calcium scandate (space group Pnma) by DFT-r2SCAN => thermal pressure at 300 K (a) 4.5 MPa/K, thermal pressure at 300 K (b) 4.8 MPa/K, thermal pressure at 300 K (c) 4.5 MPa/K
alpha-germanium telluride by r²SCAN+rVV10 => thermal expansion at 300 K (a) 17.2 ppm/K, thermal expansion at 300 K (b) 17.2 ppm/K, thermal expansion at 300 K (c) 8.1 ppm/K; vs measured: linear thermal expansion coefficient 23 10⁻⁶/K (298 K)